1. V_Si near the interface in SiO2/4H-SiC model 3, with SiO2 on both polar faces, 0.6 Å into the 4H-SiC from interface 1, the Si face, (0001), of 4H-SiC against SiO2, at a site bonded to 3 C + 1 O: HISS (remark: one site in one model; one charge is only metastable; includes a wider rearrangement of the stack; the same calculation in HSE06 missed its lab check) transition level above valence band of 4H-SiC (-3/-4) 4.11 eV